r2SCAN meta-GGA predicts that BaAgScS$_{3}$ (Cmcm, No. 63) has a band centre from the valence band top (filled shells, S 3p) of -2.51 eV.